Computed values

When the first transition state in the aqueous cleavage of the Si-Si bond of Si(OH)3-SiH2CH3 (a cluster model of carbon-doped silicon) by water (3 further explicit waters, in pure water, associative path; at this point: Si-O forms and 3 H transfers) is calculated with B3LYP-D4/C-PCM, the d(Si–Si) for the bond to the leaving group is 2.456 Å, the magnitude of the imaginary frequency ν‡ is 546 cm⁻¹, the Si···O distance for the bond being formed is 1.792 Å and the ∠(incoming group···central atom–leaving group) is 88 degrees.

When the first transition state in the aqueous cleavage of the Si-Si bond of SiH2-SiH2 in the ring SiH2(SiH2)5 (a cluster model of amorphous silicon) by HF2⁻ (3 further explicit waters, etchant at 1 mol/L, associative path; at this point: Si-F forms and 2 H transfers) is calculated with B3LYP-D4/C-PCM, the d(Si–Si) for the bond to the leaving group is 2.419 Å, the magnitude of the imaginary frequency ν‡ is 161 cm⁻¹, the Si···F distance for the bond being formed is 2.144 Å and the ∠(incoming group···central atom–leaving group) is 177 degrees.

When the first transition state in the aqueous cleavage of the Si-Si bond of SiH(SiH3)2-SiH3 (a cluster model of silicon) by OH⁻ (2 further explicit waters, etchant at 1 mol/L, associative path; at this point: Si-O forms) is calculated with B3LYP-D4/C-PCM, the d(Si–Si) for the bond to the leaving group is 2.338 Å, the magnitude of the imaginary frequency ν‡ is 100 cm⁻¹, the Si···O distance for the bond being formed is 2.235 Å and the ∠(incoming group···central atom–leaving group) is 82 degrees.

When the second transition state in the aqueous cleavage of the Si-Si bond of Si(OH)₃-Si(SiH₃)₃ (a cluster model of silicon) by F⁻ (3 further explicit waters, etchant at 1 mol/L, associative path; at this point: Si-Si breaks) is calculated with B3LYP-D4/C-PCM (remark: the vibrations don't confirm a saddle), the d(Si–Si) for the bond to the leaving group is 3.003 Å and the magnitude of the imaginary frequency ν‡ is 17 cm⁻¹.

When the third transition state in the aqueous cleavage of the Si-Si bond of Si(SiH3)(OH)2-SiH3 (a cluster model of silicon) by F⁻ (1 further explicit water, etchant at 1 mol/L, associative path; at this point: H transfer) is calculated with B3LYP-D4/C-PCM, the d(Si–Si) for the bond to the leaving group is 4.176 Å and the magnitude of the imaginary frequency ν‡ is 1087 cm⁻¹.

We ran B3LYP-D4/C-PCM on the intermediate in the aqueous oxidation of the Si-Si bond of SiH(OH)-SiH2 in the ring SiH(OH)(SiH2)5 (a cluster model of amorphous silicon) by peracetic acid (3 further explicit waters, etchant at 1 mol/L, multistep oxidation; at this point: adduct) and found that its d(Si–Si) for the bond to the leaving group is 2.376 Å.